Simulation summary

We ran PET-OMAD-S (machine-learned potential) on neutral Sr_{Mg} in Sr3MgAl8 in R3m (48-atom cell, from the pure elements) and found that its formation energy is -0.9 eV.
When a neutral S vacancy in Sr2Sc2Bi2S in I4/mmm (35-atom cell, from the pure elements) is calculated with HSE (remark: doubtful: it includes the strain energy of another functional's geometry), the formation energy is 3.7 eV.
We ran HSE on a neutral Ag vacancy in YAgS2 in C2/m (32-atom cell, from the pure elements) (remark: doubtful: it includes the strain energy of another functional's geometry) and found that its formation energy is 1.7 eV.
We ran HSE on neutral O_{i} in Cs2LaLuS4 in P-3m1 (32-atom cell, from the pure elements) (remark: doubtful: it includes the strain energy of another functional's geometry) and found that its formation energy is -0.7 eV.
When neutral Fe_{Sc} in ScTaFe4 in F-43m (24-atom cell, from the pure elements) is calculated with r²SCAN, the formation energy is 0.7 eV.
We ran MACE-MPA-0 (machine-learned potential) on neutral V_{O} in Ti6Al2O in Fm-3m (36-atom cell, from the pure elements) and found that its formation energy is 5.5 eV.
We ran HSE on neutral Ge_{Zr} (site 1 of 2) in Zr2TiGeO8 in P1 (36-atom cell, from the pure elements) and found that its formation energy is 6.2 eV.
We ran GGA-PBEsol on neutral V_{Ba} in Ba2Sr3InGa5 in P-6m2 (33-atom cell, from the pure elements) and found that its formation energy is 1.4 eV.